{"formula": "HfTaO4 (hafnium tantalum oxide)", "sg": "P2/m", "xc": "rev-vdW-DF2", "volume [Å³ per atom]": 12.9}
{"formula": "ordered GaTe0.5S0.5", "sg": "P6_3mc", "xc": "rev-vdW-DF2", "volume [Å³ per atom]": 26.3}